DFT results

PET-MAD-S 1.6 (machine-learned potential) predicts that a sheet of Nb$_3$TaAl$_4$Te$_{16}$ has an E$_f$ of -0.39 eV per atom.
DFT-PBEsol gives MoVTa$_2$O$_6$ [R3] an E$_f$ of -2.19 eV per atom.
PET-OMat-S (machine-learned potential) predicts that NiPtSi$_2$ [Pmn2$_1$] has an E$_f$ of -0.55 eV per atom.
DFT-PBE gives rhombohedral AlLaO$_3$ an E$_f$ of -3.28 eV per atom. Experimentally, it has a formation enthalpy of -1801.6 kJ/mol (perovskite, 298 K).
DFT-PBE gives W$_2$MoO$_9$ [P$\bar{3}$m1] an E$_f$ of -2.06 eV per atom.
DFT-r2SCAN predicts that InScN$_2$ [Pmm2] has an E$_f$ of -1.05 eV per atom.
MACE-MPA-0+D3(BJ) (machine-learned potential) gives orthorhombic TaLaO$_4$ an E$_f$ of -3.47 eV per atom.
DFT (LDA) predicts that tetragonal WPbO$_4$ (remark: doubtful: it includes the strain energy of another functional's geometry) has an E$_f$ of -2.20 eV per atom. As measured, it has a formation enthalpy of -1122 kJ/mol (298 K).
DFT-r2SCAN predicts that GaInN$_2$ [R$\bar{3}$m] has an E$_f$ of 0.01 eV per atom.
SevenNet-0 (machine-learned potential) gives In2Hf2O7 [C2/m] an E$_f$ of -2.57 eV per atom.
MACE-MPA-0 (machine-learned potential) predicts that ScHf3 [P63/mmc] has an E$_f$ of 0.00 eV per atom.
MACE-MPA-0 (machine-learned potential) gives Hf$_3$C$_2$N [I4/mmm] an E$_f$ of -1.35 eV per atom.
DFT-PBEsol gives GaCuPCl [I2$_1$2$_1$2$_1$] an E$_f$ of -0.32 eV per atom.
DFT-PBE predicts that Sn$_3$Si$_5$ [R3] has an E$_f$ of 0.29 eV per atom.
PET-MAD-S 1.6 (machine-learned potential) gives SnGe$_4$Se$_2$Te$_3$ [Cm] an E$_f$ of -0.12 eV per atom.
DFT-PBEsol gives beta-FeP$_4$ an E$_f$ of -0.48 eV per atom.